DFT results

Within DFT (r2SCAN), Co₃Fe₈ (space group C2/m) is found to have a modulus of rigidity of 106 GPa and an elastic modulus (E) of 269 GPa.
BiRhSr (space group P2₁/c) was studied in r2SCAN+rVV10, where its modulus of rigidity equals 17 GPa and its elastic modulus (E) equals 46 GPa.